Computed values

Calculations on cubic Ir3RhSb4Ti4 (No. 215) with PET-OMAD-S (machine-learned potential) yield an average volume per atom of 19.0 Å3/atom.